First-principles data

Al2Se3 in R-3m; rev-vdW-DF2; calculated band gap 0.29 eV; vs lab value: Al2Se3 (defect wurtzite, P63mc): band gap = 3.1 eV (300 K)
BaGd$_{2}$O$_{3}$ in P$\bar{3}$m1, #164; DFT-PBEsol (remark: not the ground state); shear sound speed (polycrystalline) 2.890 km/s; Debye characteristic temperature from elastic data 379.7 K